Calculated properties

Compound & Symmetry & Case & Method & Remark & Result \\
\hline
In at the coincidence interface of Mo(001) with TiN(001) & - & most stable site, one solute atom per 0.79 nm², matched at 8:9 surface cells, rotated by 45°, TiN strained by -0.7% and -0.7% & DFT-r2SCAN & an idealized interface, with no sites tried inside the TiN & closest In-Mo separation at the solute atom 2.76 Å; closest In-Ti separation at the solute atom 2.76 Å; closest In-N separation at the solute atom 3.34 Å; Bader partial charge of the In impurity atom -0.39 e; Hirshfeld magnetic moment of the In solute 0.00 μB; V$_{Vor}$(In solute) 17.3 Å3 \\
ruthenium monoaluminide & Pm-3m, no. 221 & (111) cleavage, with a stepped cut in a cell of 4.22 × 7.30 Å & DFT-r2SCAN & not checked against measurements; r2SCAN probably overstates the clean faces' magnetism & relaxed work of separation W$_{sep}$ for the lowest-energy structure found with r2SCAN (both surfaces combined) 5.67 J/m^2 \\
diamond cubic Si & Fd-3m & Zn on Si's site next to a vacancy of Si, net spin 1 μB at charge -1 and 2 μB at charge -2, in a metastable form at charge -2 & HISS & it has rearranged away from the named sites; the spin is unsure; such values missed their lab check & reorganization energy in charge state -1, from the optimized geometry of charge state -2 0.11 eV; reorganization energy in charge state -2, from the optimized geometry of charge state -1 0.22 eV \\
β-Ga2O3 & C2/m & C on O's site, on the O site with 3 Ga neighbours at a mean 1.87 Å, net spin 1 μB at charge +5 and 0 μB at charge +4 & DFT-r2SCAN & it has rearranged away from the named sites; the same atoms are lower as another defect; an unsure charge correction; one charge would lose its carrier to a band; the host also self-traps holes; such energies were too low in their lab check & vertical valence-band-to-defect transition energy, initial charge +5 1.80 eV \\